Simulation summary

Crystal & Space group & Theory & Calculated electronic band gap [eV] \\
\hline
ZnInF$_{3}$ & Cmcm & HSE06 & 0.61 \\
Ni$_{8}$Ir$_{2}$Ga & C2/m & r2SCAN & 0.00 \\